r2SCAN+rVV10 run on methylated amorphous SiO2 with 2.8 × 10¹⁴ Si-CH3/cm² and 1.4 × 10¹⁴ OH/cm² (SiOCH model), tetrakis(ethylmethylamido)hafnium adsorbed, 1.45 nm² surface unit cell (remark: one patch of a glass that a learned potential made; the slab may have a lower form) finished: closest N···H contact, N of the molecule to H of the surface = 1.63 Å, maximum relative elongation of the molecule's Hf–N bonds on adsorption = 4 %, Bader net charge of the adsorbate = 0.10 e
r2SCAN run on Cu (space group Fm-3m), cleavage through a sheet of Au on Cu sites in the (111) plane, 4.52 Au per nm² or 1 per 4 primitive cells of the plane, neutral cell, cut between atomic planes 2.06 Å apart, with Au on the relaxed surface after cleaving finished: Bader charge on Au = -0.53 e, d_min(Au-Cu) = 2.534 Å, z(Au) − z(topmost host atom) = 0.19 Å